Simulation summary

Q: What does r2SCAN give for Sr$_{3}$Pt$_{2}$Zn$_{9}$ (Immm, no. 71)?
A: The nearest neighbours (Zn–Zn) is 2.56 Å, the nearest neighbours (Pt–Zn) is 2.58 Å and the nearest neighbours (Sr–Zn) is 3.12 Å.